C6Al2Cl10N2S4 [P-1] by rVV10 (remark: doubtful) → average electron effective mass 1.82 m0